Calculated properties

| crystal | space group | case | theory | remark | result |
|---|---|---|---|---|---|
| gaseous n-C6H14 | - | name: hexane | ωB97M-V//ωB97X-D3(BJ) | - | C 2p share of the orbital emptied by vertical ionization 89 %; H 1s share of the orbital emptied by vertical ionization 9 %; root-mean-square radius of the orbital emptied by vertical ionization 2.4 Å |
| amorphous SiO2 with 4.1 OH per nm² | - | trichloro(cyclopentadienyl)hafnium adsorbed on a full inhibitor layer of bis(dimethylamino)dimethylsilane (bound by SiMe2(NMe2)2 + H* → SiC4H12N* + C2H7N; 2.1 per nm²), 1.45 nm² cell | rev-vdW-DF2//r²SCAN+rVV10 | not checked against measurements; one patch of a glass that a learned potential made; the slab has a lower form | molecular adsorption energy (negative if bound) -0.71 eV |
| CH<sub>3</sub>CH<sub>2</sub>CH<sub>2</sub>CH<sub>2</sub> surface species on tetragonal MoSi<sub>2</sub>(110) with Mo and Si in the outermost layer | - | - | rev-vdW-DF2 | - | net Bader charge on the adsorbate -0.60 e; work function change on adsorption (one adsorbate per 1.25 nm²) -0.41 eV; highest harmonic wavenumber of the adsorbate 3009 cm-1 |
| clean Ru(10-10) | - | reaction MoO2Cl2 → MoOCl2* + O*, 0.92 nm² cell, gas at 10 Pa | transition-state theory on optB88-vdW//r²SCAN+rVV10 | r2SCAN+rVV10 missed its lab check on sticking probabilities; a higher saddle may lie on the way; its electronic state is in doubt; r2SCAN+rVV10's magnetism here may be an artefact; the product can fall back, so it assumes a further step that takes 1 s; with estimated vibrations | log10 of the net rate per site in s⁻¹, ignoring competing reactions (150 °C) -5.7; log10 of the net rate per site in s⁻¹, ignoring competing reactions (250 °C) -4.6; log10 of the net rate per site in s⁻¹, ignoring competing reactions (350 °C) -3.8; log10 of the net rate per site in s⁻¹, ignoring competing reactions (450 °C) -3.2 |
| amorphous gallium-zinc oxide (2:1 Ga:Zn) | - | Ga atom (neighbours O at 1.81, 1.84, 1.86 and 1.90 Å; nearest metal Zn at 2.83 Å), defect-free, quenched sample 1 | r²SCAN ΔSCF | not checked against measurements; a learned potential made the glass | core-level Ga 2p binding-energy shift (relative to its element's mean in the defect-free film) -0.22 eV |
| pair of neutral Cl and Ru atoms in vacuum | - | lowest electronic state found | scalar-relativistic r²SCAN | - | energy of the next electron configuration found above the lowest (0.3 Å apart) 0.32 eV; energy of the next electron configuration found above the lowest (0.35 Å apart) 0.74 eV; energy of the next electron configuration found above the lowest (0.45 Å apart) 0.68 eV; energy of the next electron configuration found above the lowest (0.5 Å apart) 0.68 eV; energy of the next electron configuration found above the lowest (0.8 Å apart) 0.89 eV; energy of the next electron configuration found above the lowest (0.9 Å apart) 0.53 eV |
| non-crystalline HfSiO<sub>4</sub> | - | reaction Hf-O + H2O → Hf-OH + H-O of one molecule with one Hf-O bond, at one 1.98 Å bond picked as typical, with the attacked Hf bonded to 6 O, and the leaving O to 1 Si and 1 Hf at an angle of 134° to the bond | r²SCAN+rVV10 | barely checked against measurements; a learned potential made the glass; other bonds change too; probably about 0.2 eV too low, to judge by coupled cluster on molecules; the search is unsure in glasses with a metal; includes the molecule's move from another atom, where it may react more easily; the attacked bond doesn't fully break | activation barrier (from the molecule's lowest state beside the bond) 1.68 eV |
| amorphous InGaZnO4 of low density (5.53 g/cm³) | - | O atom (neighbours Ga at 1.89 Å (which has 5 O), Zn at 1.93 Å (4 O), Zn at 1.95 Å (4 O), Zn at 2.20 Å (5 O)), defect-free, quenched sample 3, 1 eV broadening, energy scale calibrated to ZnO's measured peak | r²SCAN with half a core hole | such values missed their lab check; a learned potential made the glass | onset of the O K-edge absorption (where the cross-section reaches 0.25 Mb) 532.87 eV; centroid of the O K-edge absorption (over 528 to 548 eV) 539.22 eV; peak energy of the O K-edge absorption (1st of 3 peaks) 534.9 eV; peak energy of the O K-edge absorption (2nd of 3 peaks) 542.1 eV; peak energy of the O K-edge absorption (3rd of 3 peaks) 545.2 eV |
| bare CoSi<sub>2</sub>(111) slab whose topmost trilayer is Si–Co–Si | - | Si atom (in C6H16NSi; bonded to 2 H and N, and to Co and Si of the surface) of reacted SiH3(NiPr2) (split into C6H16NSi (on Co and Si) and H (on Co and Si)), coverage 0.91 per nm² | r²SCAN+rVV10 | other products may be lower | bond length Si-H 1.49 Å; bond length Si-N 1.85 Å; bond length Si-Co (to the surface) 2.27 Å; bond length Si-Si (to the surface) 2.59 Å; height above the adsorbate-free surface's top heavy atom 1.8 Å |
| amorphous Si<sub>3</sub>N<sub>4</sub> surface with 4.3 F/nm² and 4.3 NH/nm² | - | etch step (*N)SiF3 + H(g) → *NH + SiF3(g) (H• breaking the last Si-N back bond, from the N side; once the site has reacted with 2 HF), at a site with one Si that starts bonded to F at 1.57, F at 1.58, F at 1.58 and N at 1.67 Å, whose 1.67 Å bond breaks, 1.16 nm² cell | transition-state theory on r²SCAN+rVV10 | this method missed its lab check on barriers; a lower path may exist; its edge-sharing tetrahedra may be unusually reactive; one patch of a glass that a learned potential made; one site of one small amorphous model; semilocal DFT tends to lower or remove radicals' barriers; the surface is metastable, as it has a lower form | log10 of the rate of crossing the barrier in s⁻¹ (from the gas at 1 Torr, per free site, 25 °C) -14.8; log10 of the rate of crossing the barrier in s⁻¹ (from the gas at 1 Torr, per free site, 250 °C) -6.3; log10 of the rate of crossing the barrier in s⁻¹ (from the gas at 1 Torr, per free site, 600 °C) -1.7 |
| amorphous In-Ga oxide (In:Ga = 1:2) | - | O atom (bonded to 1 In and 2 Ga; 2.88 Å from the defect) at interstitial H (charge -1; as H on metal; nearest metals In at 1.8 Å, Ga at 2.1 Å, Ga at 3.1 Å, Ga at 3.4 Å and Ga at 3.7 Å) | r²SCAN | such values missed their lab check; a learned potential made the glass; usually not the lowest form at this charge | quadrupole coupling C_Q of ¹⁷O 5.48 MHz; field-gradient asymmetry η 0.49 |
| the gas-phase reaction Al(CH3)ClI → AlClI + CH3 | - | - | ωB97M-V//PBE0-D3(BJ) | not checked against measurements | reaction enthalpy at 298 K 349.0 kJ/mol |
| monoclinic (P21/c) HfO2 | - | clamped to the polar phase's (101) plane at +2% biaxial strain, in its own lowest orientation | r²SCAN+rVV10 | - | mean Born effective charge of Hf 5.17 e; mean Born effective charge of O -2.58 e |
| SiGe (space group F-43m) doped with 3.7×10²⁰ cm⁻³ P occupying 1.56% of the Ge sublattice | - | ordered alloy, periodic array of neutral dopants, at the undoped r2SCAN lattice, site symmetry -43m | r²SCAN | not checked against measurements | mean nearest-neighbor distance of P 2.360 Å; displacement of P from the lattice site 0.00 Å; mean nearest-neighbor distance of the replaced atom in the undoped host 2.402 Å |
| the gas-phase abstraction WH2Cp2 + OH → WHCp2 + H2O | - | - | ωB97M-V//ωB97X-D3(BJ) | this method missed its lab check on transition metals' reaction enthalpies; strong spin-orbit coupling is left out | reaction enthalpy at 298 K -186.9 kJ/mol; Gibbs energy of reaction at 100 °C and 1 bar -192.4 kJ/mol; Gibbs energy of reaction at 200 °C and 1 bar -193.6 kJ/mol; Gibbs energy of reaction at 300 °C and 1 bar -194.7 kJ/mol; Gibbs energy of reaction at 400 °C and 1 bar -195.6 kJ/mol |
| gaseous TeBr(NH2)⁻ | - | doublet, anion of: amidobromotellurium | ωB97X-D3(BJ) | - | zero-point energy 0.716 eV; lowest harmonic wavenumber 106 cm-1; highest harmonic wavenumber 3603 cm-1 |
| SiBrN(CH<sub>3</sub>)<sub>2</sub>* on Si-terminated Mo<sub>3</sub>Si(110) | - | - | rev-vdW-DF2 | - | shortest bond from adsorbate N to surface Mo 2.37 Å; shortest bond from adsorbate Si to surface Si 2.35 Å; shortest bond from adsorbate Si to surface Mo 2.47 Å; longest C-N bond length within the adsorbate 1.49 Å; N-Si bond length within the adsorbate 1.84 Å; Si-Br bond length within the adsorbate 2.28 Å |
| [Ag(NH<sub>2</sub>OH)(OH)] in water | - | linear, singlet, ligand bound by 1 amine N, protonated at O on N; ligand, in any protonation state: hydroxylamine | ωB97M-V/SMD//B3LYP-D4 with no outer waters | - | HOMO energy -9.378 eV; LUMO energy (may be a diffuse state) 0.753 eV; continuum solvation energy -106.0 kJ/mol; dipole moment 8.60 D |
| h-BN | P63/mmc | Ge on B's site | r²SCAN+rVV10 | - | unpaired electrons (charge +1) 0.0; unpaired electrons (charge 0) 1; unpaired electrons (charge -1) 0.0; local moment on the Ge atom (charge 0, in its PAW sphere) 0.34 μB |
| aqueous conversion of [Ce(C3H3O4)(OH)(H2O)6]²⁺ (square antiprismatic, singlet, ligand bound by 1 carboxyl O, protonated at carboxyl O) to [Ce(C3H3O4)(OH)(H2O)6]²⁺ (tricapped trigonal prismatic, singlet, ligand bound by 2 carboxyl O, protonated at carboxyl O) | - | ligand, in any protonation state: malonate | LC-ωPBE-D3(BJ)/SMD//B3LYP-D4 with no outer waters | not checked against measurements | standard Gibbs energy change at 25 °C 6.4 kJ/mol |
| CNCO on Co(0001) | - | - | rev-vdW-DF2 | - | net Bader charge on the adsorbate -0.45 e; work function change on adsorption (one adsorbate per 0.85 nm²) 0.11 eV; highest harmonic wavenumber of the adsorbate 2315 cm-1 |
| oxidation of the Si–H bond in SiH<sub>2</sub>F-H by HO<sub>2</sub>⁻ in water | - | 3 further explicit waters, etchant at 1 mol/L, multistep oxidation | ωB97M-V/C-PCM//B3LYP-D4 | this method missed its lab check; the change with temperature is unreliable; probably too high, as this functional overestimates saddles with a long O-O bond | log10 of the Eyring rate per bond in s⁻¹ (80 °C, 1 mol/L of etchant) 1.5 |
| gaseous Y(MeCp)2⁻ | - | singlet, anion of: bis(methylcyclopentadienyl)yttrium | r²SCAN-D4//ωB97X-D3(BJ) | - | electronic energy of the triplet relative to the singlet 0.01 eV |
| silicon-doped β-Ga<sub>2</sub>O<sub>3</sub> (C2/m) at a doping level of 9.5×10²⁰ cm⁻³ (2.5% of the gallium sites) | - | periodic array of neutral dopants, site beside 4 O, at the undoped r2SCAN lattice, no spin-orbit coupling | LAK on r²SCAN geometries | not checked against measurements | band velocity relative to the undoped band's (corrected for the array's band folding, at the Fermi surface) 0.99; spectral weight kept by the unfolded band (at the Fermi surface) 99 %; share of the band on Si (at the Fermi surface) 0.5 %; share of the band on the replaced atom before doping (at the Fermi surface) 1.2 % |
| orthorhombic nickel monosilicide | Pnma, No. 62 | phosphorus interstitial migration, at rest P takes a site of Ni and pushes that atom out | r²SCAN+rVV10 on rescaled r²SCAN geometries | not checked against measurements; reaching this path from the most stable site may cost more | migration barrier for diffusion within the (001) plane (without zero-point energy) 1.87 eV; migration barrier for diffusion within the (001) plane (with zero-point energy from r2SCAN) 1.85 eV |
| organosilicate glass (SiCOH) with CH3/Si = 1 (Si<sub>22</sub>C<sub>22</sub>O<sub>33</sub>H<sub>66</sub> model) | - | reaction Si-O + NH3 → Si-NH2 + H-O of one molecule with one Si-O bond, mean over 3 typical bonds | rev-vdW-DF2 on r²SCAN+rVV10 geometries | the same calculation in r2SCAN+rVV10 missed its lab check on reaction energies; the glass is a bond-switching model | reaction energy (from the free gas and the empty glass, negative if favourable) 0.51 eV |
| gas-phase dissociation Co(EtCp)2⁺ → Co(EtCp)⁺ + EtCp | - | - | ωB97M-V//ωB97X-D3(BJ) | not checked against measurements; the double hybrid and the other functionals disagree | dissociation energy at 0 K 4.85 eV |
| H_i defect in amorphous In-Ga-Zn oxide, cation ratio In:Ga:Zn = 3:1:1 | - | mean over sites | DD-PBE0 + transition-state theory with r²SCAN prefactors | a learned potential made the glass; not checked against measurements; in r2SCAN it would probably ionise first at some sites | log10 of the lowest-barrier hop's rate per second (charge -1, H moves among the metals, at 100 °C) 3.0; log10 of the lowest-barrier hop's rate per second (charge -1, H moves among the metals, at 250 °C) 5.6; log10 of the lowest-barrier hop's rate per second (charge -1, H moves among the metals, at 400 °C) 7.3 |
| the reaction Mo(HCl)(NH)Cl2* → Mo(NH)Cl2* + HCl* on Mo/N-terminated β-Mo2N(001) | - | - | r²SCAN+rVV10//rev-vdW-DF2 | the same calculation in rev-vdW-DF2 missed its lab check | activation barrier from the adsorbed reactant 0.41 eV |
| polar orthorhombic (Pca21) HfO2 with Tm on 12.5% of the cation sites and compensating vacancies on 3.12% of the O sites | - | stress-free, one quasi-random Hf28Tm4O62 cell, single domain, axis 1 the long one and 3 along the polarization as counted from fluorite | GGA-PBEsol | not checked against measurements | elastic constant C11 334 GPa; elastic constant C22 374 GPa; elastic constant C33 378 GPa; elastic constant C23 131 GPa; elastic constant C13 114 GPa; elastic constant C12 145 GPa |
| amorphous InGaZnO_x (In/Ga/Zn molar ratio 10/1/1) | - | In atom (with a share of the trapped electrons; neighbours O at 2.11, 2.14, 2.26 and 2.27 Å; nearest metal In at 3.11 Å; 1.75 Å from the defect) at an O vacancy holding one H (charge -1; as H on metal; the missing O was bonded to 4 In; nearest metals In at 1.7 Å, In at 1.9 Å, In at 2.2 Å, In at 3.1 Å and In at 3.7 Å) | r²SCAN | such values missed their lab check, which had only other elements; a learned potential made the glass; it may ionize in a larger cell; metals trap two of the electrons, and in HSE06 such forms are almost never as stable as charge +1 | quadrupole coupling C_Q of ¹¹⁵In 317 MHz; field-gradient asymmetry η 0.71 |
| gas-phase dissociation MoO2(Me-amd)2⁻ (rearranged) → MoO2(Me-amd)⁻ + Me-amd | - | Me-amd: N,N'-dimethylacetamidinato | ωB97M-V//ωB97X-D3(BJ) | not checked against measurements | dissociation energy at 0 K 2.61 eV |